When CsZr8Te9 in P-6m2 is calculated with r2SCAN, the E_form is -1.04 eV atom⁻¹.
When ZrNb5C6 in C2/m is calculated with r2SCAN, the E_form is -0.70 eV atom⁻¹.
We ran r²SCAN+rVV10 on pyrochlore thallium niobate and found that its E_form is -2.35 eV atom⁻¹.
We ran r2SCAN on CsPdPtGe2 in F222 and found that its E_form is -0.46 eV atom⁻¹.
We ran HSEsol on Ag7BeCdIn23As16Se16 in P-42m and found that its E_form is -0.43 eV atom⁻¹.
We ran r2SCAN on Zr4Be2Al2C7 in P-3m1 and found that its E_form is -0.40 eV atom⁻¹.
We ran r²SCAN+rVV10 on NaLi11Cu6Sn6 in P3m1 and found that its E_form is -0.30 eV atom⁻¹.
When NaTi6B10Sb2 in P-3m1 is calculated with r²SCAN+rVV10, the E_form is -0.92 eV atom⁻¹.
When Sc2WAl3 in Cmcm is calculated with r2SCAN, the E_form is -0.40 eV atom⁻¹.
When Ba3La2Sb3 in P6_3/mcm is calculated with r2SCAN, the E_form is -1.14 eV atom⁻¹.
We ran r2SCAN on Lu12Zr10GeSiO42 in Cm and found that its E_form is -3.58 eV atom⁻¹.
We ran r2SCAN on Ag4Ir6O19 in Imm2 and found that its E_form is -0.57 eV atom⁻¹.
We ran r2SCAN on Mn2ThU7N16 in P4/mmm and found that its E_form is -1.48 eV atom⁻¹.
We ran r2SCAN on Co5Al4Ge2 in P-3m1 and found that its E_form is -0.36 eV atom⁻¹.
We ran r2SCAN on RaSc8As4Se6 in P2/m and found that its E_form is -1.82 eV atom⁻¹.
When Hf15MoC16 in R-3m is calculated with r2SCAN, the E_form is -1.01 eV atom⁻¹.
When LaInN2 in Pnma is calculated with HSE06, the E_form is -0.63 eV atom⁻¹.
When Ta2NbO7F in Cm is calculated with r2SCAN, the E_form is -3.04 eV atom⁻¹.
We ran r²SCAN+rVV10 on CdIn10SnTe12Se6 in P1 and found that its E_form is -0.46 eV atom⁻¹.
We ran r2SCAN on TiTc2N4 in Pnnm and found that its E_form is -0.53 eV atom⁻¹.
When Y2CICl in P321 is calculated with r²SCAN+rVV10, the E_form is -1.52 eV atom⁻¹.
We ran r2SCAN on Ru2AlSi in P4/mmm and found that its E_form is -0.76 eV atom⁻¹.
When Cs4MgIn2As4 in Pccm is calculated with r2SCAN, the E_form is -0.65 eV atom⁻¹.
We ran r2SCAN on Li2MgCl4 in Fd-3m and found that its E_form is -2.08 eV atom⁻¹.